Compound, Space group, Case, lab value, Theory, Remark, Result
PbGeAs2, R3m, -, -, PBEsol+D3(BJ), -, DOS within ~0.2 eV of E_F 0.407 states/eV per atom
Nb, Fm-3m, -, Nb (Im-3m): density 8.55 g/cm³ (298 K), DFT (PBEsol), -, theoretical density 8.544 g/cc; average nearest-neighbor distance 2.945 Å; lattice parameter a 4.165 Å; avg. NN distance at the Nb site (12 neighbors) 2.945 Å
γ-TiAl, P4/mmm, -, -, PW91, without LO-TO splitting, ω_max(Γ) 298 cm^-1
hafnium zirconium titanium silicide (HfZrTi2Si4), Pm, -, -, SevenNet-l3i5 (machine-learned potential), -, Hill-averaged shear modulus G_H 76.20 GPa; polycrystalline Young's modulus (Hill) 194.6 GPa
GeSe, -, "isolated sheet, biaxial in-plane strain ε = +1.5%", -, DFT (PBE), -, electron affinity 3.5 eV
ordered GeS0.375Se0.625, C2/m, at 0.5 gigapascals, -, r2SCAN meta-GGA, -, lattice parameter a 13.51 Å; b-axis lattice constant 7.798 Å; c 6.761 Å; theoretical density 5.301 g/cc; average nearest-neighbor distance 2.735 Å; minimum distance from Ge to its nearest neighbors 2.712 Å
Fe6CoPt intermetallic, P4/mmm, -, -, EAM (force field), -, volume per atom 11 Å^3/atom
ordered In1.5Al0.5O3, R3, -, -, HSE06@PBE, -, calculated E_gap 3.3 eV